Simulation summary

polar orthorhombic (Pca21) ZrO2 with La on 6.25% of the cation sites and compensating vacancies on 1.56% of the O sites, stress-free, one quasi-random Zr30La2O63 cell | r2SCAN+rVV10 | mean Born dynamical charge of La 4.31 e | mean Born dynamical charge of Zr 5.35 e | mean Born dynamical charge of O -2.68 e